With r²SCAN, we obtain for MgIn2Ge in P4/mmm a plasma frequency of 8.95 eV, a rms Fermi velocity of 12.8 ×10⁵ m/s, a resistivity times mean free path of 8.35 ×10⁻¹⁶ Ω m², a lowest plasma frequency of 8.78 eV, a highest plasma frequency of 9.30 eV and a resistivity times mean free path along best axis of 7.82 ×10⁻¹⁶ Ω m².